formula  space group  system  theory  remark  result
IGZO  No. 10  F-F pair (F_i–F_i), ordered cation arrangement, most stable geometry at each charge q  r2SCAN  not checked against measurements  relaxation volume in charge state -2 with the Fermi level at the valence band maximum 12.6 Å^3; trace of the relaxation volume tensor for q = -2, EF at the CBM 6.3 Å^3; strain derivative of the defect formation energy, dE_f/dε, for biaxial tension in the (001) plane, q = -2, EF at the VBM -433 meV/%; formation energy strain slope, uniaxial tension ∥ [100], q = -2, EF − E_VBM = 0 -87 meV/%
CoCp(CO)2 adsorbed on Si(100)-(2×1), with one OH and one H on each dimer, and every OH on the same side of the row  -  molecular adsorbate, areal density 0.85 nm⁻²  r2SCAN+rVV10  -  Q_Bader(adsorbate), net 0.05 e; change in vacuum level on adsorption -0.19 eV
OH-covered a-SiO2 with 4.1 OH nm⁻²  -  reaction O-Si(SiCl3)Cl2* + H2O → O-Si(SiCl3)Cl(OH)* + HCl (co-reactant's ligand exchange; following O-H* + Si2Cl6 → O-Si(SiCl3)Cl2* + HCl; the grafted Si is bonded to one O of the surface; SiCl3 = trichlorosilyl), 1.45 nm² supercell  rev-vdW-DF2//r2SCAN+rVV10  r2SCAN+rVV10 missed its lab check on barriers; a higher saddle may lie on the way; one patch of a glass that a learned potential made  Ea (relative to the adsorbed state) 0.58 eV; transition-state energy relative to the separated reactants 0.08 eV; reverse reaction barrier relative to the adsorbed product state 0.57 eV
gas-phase dissociative electron attachment e⁻ + SnMe3(CH2Ph) → SnMe3 + CH2Ph⁻  -  -  PBE0-D3(BJ)//ωB97X-D3(BJ)  not checked against measurements  thermochemical threshold at 0 K 1.61 eV
electron-induced heterolytic cleavage RuH2Cl → RuH2⁺ + Cl⁻ with isomerization of the cation in the gas phase  -  -  B2GP-PLYP-D3(BJ)//ωB97X-D3(BJ)  not checked against measurements; a species has a lower, rearranged form  thermochemical threshold at 0 K 7.24 eV
clean (111) surface of rhodium  -  N atom (bonded to N, and to 2 Rh of the surface) of intact adsorbed N2O, coverage = 1.01/nm2  r2SCAN on r2SCAN+rVV10 geometries  at best metastable, as a reacted form is lower  ground-state q_Bader(N) -0.42 e; QTAIM charge of N in the presence of the core hole, including the hole's charge -0.63 e; Bader electron gain ΔN of the adsorbate in response to core ionization (overestimates the transferred charge) 0.98
interstitial O in amorphous In-Zn oxide (In:Zn = 5:1)  -  at a site where it rests at charge 0 as a peroxide ion, with O bonded to In at 2.11 Å, In at 2.17 Å, and O bonded to In at 2.12 Å, In at 2.16 Å  r2SCAN  a learned potential made the glass; not checked against measurements, and a related check on crystals missed; the RPA puts such levels lower in energy; one site in one model; includes a lasting rearrangement of the glass  (2-/0) thermodynamic transition level below the conduction band edge 0.38 eV
α-Al2O3  R-3c  vacancy of O next to interstitial H, charge 0, spin 1/2, about C1 symmetry, nucleus: H with 2 Al at 1.65 to 1.81 Å, part of the defect, 2.26 Å from the atom with the most spin  HSE06  this charge is never the stable one  ¹H Fermi contact coupling 49.9 MHz; electron–nuclear dipolar coupling A_dip of ¹H (A∥ = A_iso + 2A_dip) 20.6 MHz; ∫(ρ↑ − ρ↓) dV over the atom's Voronoi cell 0.228 electrons; integrated s spin density inside the atomic PAW sphere 0.013 electrons; PAW-sphere p spin population of the atom 0.011 electrons
reaction Ni(CH2CHCH2)Cp(g) + 3 AlH3(N(CH3)3)(g) → NiAl3(s) + 3/2 CpH(g) + 3 N(CH3)3(g) + 4 H2(g) + 1/2 CH4(g)  -  -  ωB97M(2) with measured sublimation enthalpies and rev-vdW-DF2's formation energy of the solid  the same calculation in ωB97M-V missed its lab check  enthalpy change of the reaction at 298 K -0.59 eV
SiH adsorbed on Cu(111)  -  supercell area of 0.9 nm²  optB88-vdW//rev-vdW-DF2  at best metastable in rev-vdW-DF2  mean reaction energy per adsorbate for forming the adlayer from SiH4(g) and H2(g), at 14.4 nm⁻² 0.01 eV
Si–Si bond rupture in aqueous medium with HF as the etching species (silicon represented by the cluster Si(SiH3)F2–SiH3)  -  1 further explicit water, etchant at 1 mol/L, direct path with no adduct  r2SCAN-D4/SMD//B3LYP-D4  this method missed its lab check  activation free energy at 25 °C (largest rise from the reactants or any earlier minimum) 106.3 kJ/mol; per-bond log10 TST rate (rate in s⁻¹) for 1 M etchant at T = 25 °C -5.8
gas-phase reaction Lu(NEtMe)3 → Lu(NEtMe)2 + NEtMe  -  -  a collision-limit estimate on ωB97M-V//PBE0-D3(BJ)  not checked against measurements  log10 of the upper limit to the high-pressure-limit rate constant (s⁻¹) at 200 °C -18.1; log10 of the upper limit to the high-pressure-limit rate constant (s⁻¹) at 300 °C -11.3; log10 of the upper limit to the high-pressure-limit rate constant (s⁻¹) at 400 °C -6.5
bare monoclinic ZrO2(001)  -  -  HSE06//r2SCAN+rVV10  the surface is metastable, as it has a lower form; a thin slab's edges, which may be those of its other face  vacuum-aligned VBM energy -8.05 eV; E_CBM (vs. vacuum) -2.99 eV
the gas-phase dissociative electron attachment e⁻ + RuH2(CO)2 → RuH(CO)2⁻ + H  -  -  B2GP-PLYP-D3(BJ)//ωB97X-D3(BJ)  not checked against measurements  thermochemical threshold at 0 K 0.73 eV
bare molybdenum(110)  -  reaction Al(iBu)3 → Al(iBu)2* + iBu* (Al(iBu)3 = triisobutylaluminium), surface cell area 1.54 nm²  r2SCAN+rVV10  this method missed its lab check on barriers  activation energy Ea referenced to the adsorbed state 0.12 eV; transition-state energy relative to the separated reactants -2.92 eV
[Ti(C2H5NO2)(OH)3(H2O)2]+ in water  -  distorted octahedral, singlet, ligand bound by 1 carboxyl O, protonated at amine N; ligand, in any protonation state: glycinate  ωB97M-V/SMD//B3LYP-D4 with no outer waters  -  IAO charge on Ti 1.49 e; intrinsic atomic orbital charge on the glycinate ligand 0.24 e; mean IAO fragment charge per aquo ligand 0.15 e; average OH ligand charge (IAO) -0.35 e; q_IAO(most positive H) 0.438 e
orthorhombic (Pca2_1) Hf0.5Zr0.5O2(001) ferroelectric capacitor with Ru(0001) electrodes at zero bias  -  8 cation monolayers, chemically ordered, hcp Ru epitaxially strained to the ferroelectric, atomically sharp interfaces, monodomain, P referenced to the Fm-3m fluorite phase  PBEsol on r2SCAN+rVV10 geometries  not checked against measurements; the electrode is strained by up to 5.9%  through-thickness electric field in the film (positive along P, negative against it) 1.1 MV/cm
titanium tin carbide MAX phase  No. 194  -  r2SCAN  not checked against measurements  electron-phonon coupling parameter 0.266; transport electron-phonon coupling constant λtr along a 0.300; λtr along the c axis 0.299; logarithmic mean phonon energy, ω_log 28.7 meV
a-InZnO (In:Zn = 1:2)  -  random atom, pristine  LAK ΔSCF on r2SCAN geometries  not checked against measurements; a learned potential made the glass  avg. ΔBE(In 3d) (4 sites, vs. mean In BE of the defect-free film) 0.01 eV; XPS binding-energy shift of In 3d from the indium average in the defect-free film (lowest value among 4 sites) -0.20 eV; highest of 4 site-resolved indium 3d binding-energy shifts, with the indium mean in the defect-free film taken as zero 0.21 eV; 1σ scatter in ΔEB(In 3d) over 4 sites 0.20 eV; avg. ΔBE(O 1s) (16 sites, vs. mean O BE of the defect-free film) 0.04 eV; XPS binding-energy shift of O 1s from the oxygen average in the defect-free film (lowest value among 16 sites) -0.42 eV
an isolated pair of neutral Cd and Hf atoms  -  lowest electronic state found, the interaction energy over the bare nuclei's repulsion  scalar-relativistic r2SCAN  not checked against measurements  screening function Φ(R = 0.9 Å) 0.00733; screening function Φ(R = 1 Å) 0.00504
dissociation of adsorbed cyclo[CH(O)CHCHCHCHCH] into adsorbed C6H6 and O on the Ru(10-11) surface  -  -  harmonic transition-state theory on RPBE//rev-vdW-DF2  -  log10 of the forward rate constant in s⁻¹ at 200 °C 8.4; log10 of the forward rate constant in s⁻¹ at 300 °C 9.3; log10 of the forward rate constant in s⁻¹ at 400 °C 9.9; base-10 logarithm of the per-site reverse rate constant in s⁻¹ at 300 °C and unit coverages -1.5
the gas-phase dissociative electron attachment e⁻ + InMe2(OMe) → InMe2⁻ + OCH3  -  -  ωB97M-V//ωB97X-D3(BJ)  not checked against measurements  thermochemical threshold at 0 K 2.12 eV
adatom of O on free-standing monolayer WS2 (2H) under 2% biaxial compression  -  -  r2SCAN+rVV10  such values missed their lab check  (-/0) thermodynamic transition level above the valence band edge 2.36 eV; (-/0) thermodynamic transition level below the conduction band edge -0.25 eV; ε(0/-1) − E_vac -3.51 eV
Si_Zn + H near the interface of amorphous Al2O3 on amorphous InGaZn4O7  -  in the amorphous InGaZn4O7, 2.6 Å away from interface 1  TASK  one site in one model; the glass itself may hold the carrier; includes a wider rearrangement of the stack; the same calculation in HSE06 missed its lab check  defect level (+3/+1) above EV of a-InGaZn4O7 2.05 eV
SiF3CH3 adsorbed on the Si-terminated (10-11) surface of hexagonal MoSi2  -  -  rev-vdW-DF2  -  ΔZPVE on adsorption 0.01 eV; adsorbate net charge from Bader charge analysis -0.06 e; change in work function due to adsorption of one adsorbate per 1.07 nm² -0.06 eV; wavenumber of the stiffest harmonic adsorbate mode 3037 cm^-1
an isolated pair of neutral Co and Bi atoms  -  lowest electronic state found, classical scattering by the repulsive part of the potential, by centre-of-mass energy  scalar-relativistic CCSD(T)  not checked against measurements; less sure, as one determinant describes the pair poorly  diffusion cross section at 100 eV 4.78 Å²; diffusion cross section at 300 eV 3.06 Å²
reaction Ti(cyclo[CCHCHCHCH])* → Ti* + cyclo[CCHCHCHCH]* on Si-terminated C49-TiSi2(021) (axes a < c < b)  -  -  harmonic transition-state theory on r2SCAN+rVV10//rev-vdW-DF2  the same calculation in rev-vdW-DF2 missed its lab check on barriers  log10 of the forward rate constant in s⁻¹ at 200 °C -11.9; log10 of the forward rate constant in s⁻¹ at 300 °C -7.4; log10 of the forward rate constant in s⁻¹ at 400 °C -4.3; base-10 logarithm of the per-site reverse rate constant in s⁻¹ at 300 °C and unit coverages 4.5
gaseous Cu(hfac)(PEt3)  -  hfac: hexafluoroacetylacetonato  PBE0-D3(BJ)  -  molecular dipole moment 7.21 D; highest occupied molecular orbital (HOMO) energy -6.44 eV; computed HOMO-LUMO energy gap 4.51 eV; vibrational zero-point energy 703.0 kJ/mol; S°(298 K) 722 J/(mol K); strongest IR band position (harmonic) 1230 cm^-1
a-InZnO (In:Zn = 1:3)  -  Zn atom (bonded to 4 O at 1.98 to 2.11 Å), undefected host, quenched structure no. 1  r2SCAN  such values missed their lab check; a learned potential made the glass  ⁶⁷Zn C_Q -20.6 MHz; EFG asymmetry parameter η 0.78
amorphous HfO2 film surface with an areal OH density of 6.7/nm²  -  reaction O-H* + Hf(MeCp)2Me(OMe) → O-Hf(MeCp)2Me* + MeOH (Hf(MeCp)2Me(OMe) = methoxo(methyl)bis(methylcyclopentadienyl)hafnium) at a full inhibitor layer of butanethiol (bound by BuSH + OH* → C4H9S* + H2O; 3.3 per nm²), 1.19 nm² periodic slab, gas held at 10 Pa  transition-state theory on r2SCAN+rVV10  not checked against measurements; a surface atom is drawn up, over an unknown barrier; an unconfirmed saddle; one patch of a glass that a learned potential made; with estimated vibrations  log10 of the prefactor of the reaction from the adsorbed state in s⁻¹ at 250 °C 10.3; decadic logarithm of the rate coefficient in s⁻¹ for reaction out of the adsorbed state at 250 °C -6.1
CH3Br(ads) on TaSi2(10-12) with Si termination  -  -  detailed balance with unit sticking on optB88-vdW//rev-vdW-DF2  the same calculation in rev-vdW-DF2 missed its lab check on binding energies  log10 k_des (s⁻¹) at 200 °C 10.9; log10 k_des (s⁻¹) at 300 °C 11.6; log10 k_des (s⁻¹) at 400 °C 12.0
gaseous GeH2(py)  -  name: dihydrido(pyridine)germanium  ωB97X-D3(BJ)  -  Hirshfeld charge of the germanium atom -0.05 e; stockholder (Hirshfeld) charge on each H atom attached solely to the central Ge -0.13 e; Hirshfeld charge on the pyridine ligand 0.30 e